Cl-covered Si(001)-2×1, with one Ge atom just under the site, reaction GeH4(g) + Cl* → H* + GeH3Cl(g) (exchange with a surface group; the two bonds swap partners) at a surface Si atom, 2.36 nm² cell
functional: HSE06-D3(BJ)//r2SCAN+rVV10
remark: not checked against measurements
activation barrier (from the adsorbed state): 1.59 eV
transition-state energy (relative to the separated reactants): 1.43 eV
reverse barrier (from the adsorbed products): 1.24 eV
overall barrier (largest rise from any state to a later one, desorption included): 1.59 eV

amorphous phase of Al₃O₃N, reaction Al-O + H2O → Al-OH + H-O of one molecule with one Al-O bond, one representative 1.79 Å bond, attacked Al coordinated by 2 O and 2 N, leaving O by 3 Al at 89° and 131° to that bond
functional: PBE0-D3(BJ) on r2SCAN+rVV10 geometries
remark: not checked against measurements; a learned potential made the glass; other bonds change too; the search is unsure in glasses with a metal
energy of the molecule beside the bond before it reacts (relative to the free gas and the empty glass): 1.12 eV

rutile TiO₂ [P4₂/mnm], B on the O site
functional: r2SCAN with HSE06 band edges + a polaron self-interaction correction
remark: an unsure finite-size correction; the host's gap is unsure
transition level above valence band (+5/+4): 3.28 eV
transition level below conduction band (+5/+4): 0.10 eV

interstitial Cl in amorphous In-Ga-Zn oxide (In:Ga:Zn = 1:4:1), charge -1, as a chloride ion, with Cl bonded to Ga at 2.29 Å
functional: DFT (r2SCAN)
remark: a learned potential made the glass
highest harmonic wavenumber of the defect's atoms, with the host held: 288 cm-1
Bader charge of that Cl: -0.66 e

self-trapped holes (a peroxide at charge +2) in amorphous In-Ga-Zn oxide (In:Ga:Zn = 5:1:6), on atoms within a few Å of an O site at the top of the valence band, originally bonded to Zn at 1.89 Å, Zn at 1.93 Å, Zn at 1.95 Å, Zn at 2.04 Å, Fermi level at the conduction band minimum, against the perfect film
functional: HSE06 (relaxed in HSE06)
remark: a learned potential made the glass; not checked against measurements, and a related check on crystals missed; one site in one model
formation energy (charge +2): 2.87 eV

a-SiCN:H with 39 at.% H (modeled as Si₃₆N₂₂C₂₈H₅₄), one HF molecule, lowest-energy site in one cell, centered 1.89 Å from the nearest atom of the pristine glass, shortest contact H–N 1.34 Å
functional: r2SCAN on r2SCAN+rVV10 geometries
remark: not checked against measurements; the glass is a bond-switching model; for the intact gas, which may also react with the glass
solution energy (from the free gas, negative if bound): -0.59 eV

the gas-phase ion-pair formation e⁻ + SiCl2(OEt) → SiCl2⁻ + OEt⁺ (rearranged) + e⁻
functional: PBE0-D3(BJ)//ωB97X-D3(BJ)
remark: not checked against measurements
thermochemical threshold energy at 0 K: 8.10 eV

gaseous IrOF2⁺, cation of: difluorooxoiridium
functional: ωB97M-V//ωB97X-D3(BJ)
ground-state spin multiplicity: 1

the gas-phase reaction BHBr2 → BBr2 + H
functional: a collision-limit estimate on CCSD(T)//PBE0-D3(BJ)
remark: not checked against measurements
log10 of an upper bound on the high-pressure rate constant in s⁻¹ (200 °C): -30.9
log10 of an upper bound on the high-pressure rate constant in s⁻¹ (300 °C): -22.6
log10 of an upper bound on the high-pressure rate constant in s⁻¹ (400 °C): -16.7

the aqueous cleavage of the Ga-Sb bond of GaCl2(H2O)-SbH2 (a cluster model of GaSb) by HBr, 3 further explicit waters, etchant at 1 mol/L, its parts already together, a path on which the metal first binds the new group
functional: r2SCAN-D4/SMD//B3LYP-D4
remark: this method missed its lab check; includes the metal's uptake of water; the metal may hold too few waters
Gibbs energy of the first transition state relative to the separated reactants (Ga-Br forms and Ga-O breaks, 25 °C): 35.4 kJ/mol
Gibbs energy of the first intermediate relative to the separated reactants (with the bond whole and a new group other than water on the metal, 25 °C): -6.7 kJ/mol
Gibbs energy of the second transition state relative to the separated reactants (H transfer, 25 °C): 61.3 kJ/mol
Gibbs energy of the second intermediate relative to the separated reactants (with the bond whole and a new group other than water on the metal, 25 °C): 45.7 kJ/mol
Gibbs energy of the third transition state relative to the separated reactants (Ga-Sb breaks, 25 °C): 55.9 kJ/mol
Gibbs energy of the product complex relative to the separated reactants (25 °C): -4.5 kJ/mol

reactant complex of the gas-phase oxidative addition Mo(CH2CHCH2)Cp(CO) + HI → MoH(CH2CHCH2)CpI(CO), multiplicity = 1
functional: ωB97X-D3(BJ)
I-H distance (bond that the reaction breaks): 1.62 Å
I-H Mayer bond order (bond that the reaction breaks): 0.93
Mo-I distance (bond that the reaction forms): 2.72 Å
Mo-I Mayer bond order (bond that the reaction forms): 0.64
Mo-H distance (bond that the reaction forms): 3.54 Å
Mo-H Mayer bond order (bond that the reaction forms): 0.02

a-SiCN:H with 21 at.% H (modeled as Si₄₆N₃₂C₂₆H₂₈), reaction Si-N + NH3 → Si-NH2 + H-N of one molecule with one Si-N bond, at a representative 1.73 Å Si–N bond, attacked Si coordinated by 1 H, 2 N and 1 C, leaving N by 3 Si at 123° and 126° to the bond
functional: rev-vdW-DF2 on r2SCAN+rVV10 geometries
remark: barely checked against measurements; the glass is a bond-switching model; this glass's gap and easiest reactions may be those of defects; probably about 0.2 eV too low, to judge by coupled cluster on molecules; the attacked bond doesn't fully break
transition-state energy (relative to the free gas and the empty glass): 2.87 eV